Within r2SCAN+D3(BJ)-ATM, C6H4F4Br2Bi2 in P-1 is found to have an enthalpy of formation of -0.27 eV atom⁻¹. Within MS-B86bl, Ge2Si in P-62m is found to have an enthalpy of formation of 0.41 eV atom⁻¹. Within PET-OMat-S (machine-learned potential), Hg2BeTe3 in P-3m1 is found to have an enthalpy of formation of 0.06 eV atom⁻¹. Sc3VC2P2 in P-3m1 was studied in PBEsol, where its enthalpy of formation equals -0.84 eV atom⁻¹. PdS2Br6 in P-1 was studied in N12 (remark: doubtful: it includes the strain energy of another functional's geometry), where its enthalpy of formation equals -0.08 eV atom⁻¹. Within r2SCAN+rVV10, Mo2W2SeTe7 in Cm is found to have an enthalpy of formation of -0.24 eV atom⁻¹. ZnCdMg3SeTe4 in Cm was studied in MACE-MPA-0 (machine-learned potential), where its enthalpy of formation equals -0.77 eV atom⁻¹. Fe4CoPb2 in R-3m was studied in MACE-MPA-0 (machine-learned potential), where its enthalpy of formation equals 0.42 eV atom⁻¹. GeBi2S2Te2 in Imm2 was studied in PET-OMAD-S (machine-learned potential), where its enthalpy of formation equals -0.15 eV atom⁻¹. Within PBEsol, ZrCuLa3S7 in P6_3 is found to have an enthalpy of formation of -1.82 eV atom⁻¹. KRb2I3Br6 in C2/m was studied in HSE06, where its enthalpy of formation equals -1.04 eV atom⁻¹. Within MACE-MPA-0 (machine-learned potential), SnCdCu2SeTe3 in Ama2 is found to have an enthalpy of formation of -0.27 eV atom⁻¹. CrRaS2 in P4/nmm was studied in r2SCAN, where its enthalpy of formation equals -1.62 eV atom⁻¹. Within r2SCAN, Cd3Sn3SSe5 in P3m1 is found to have an enthalpy of formation of -0.45 eV atom⁻¹. SnMgF6 in P-31c was studied in r2SCAN, where its enthalpy of formation equals -3.17 eV atom⁻¹. Sc2CuIn3 in P3m1 was studied in r2SCAN, where its enthalpy of formation equals -0.42 eV atom⁻¹.